Crystal; Symmetry; Case; Functional; Result
MnCo; Pm-3m, no. 221; -; r2SCAN meta-GGA; bulk modulus 206 GPa
Zn2SiSe4; I-4, no. 82; (102) face; r2SCAN+rVV10; surface energy 0.69 J/m²
Ni3GeO8; R-3m, no. 166; -; HSE06 hybrid DFT; calculated least direct gap 2.91 eV
Be2Si8C9; P-4m2, no. 115; -; r2SCAN meta-GGA; "reflectance at 58.4 nm by TDDFT 44.9 %; reflectance at 30.4 nm by TDDFT 0.82 %; depth of absorption at 58.4 nm by TDDFT 9.7 nm; depth of absorption at 30.4 nm by TDDFT 50.2 nm"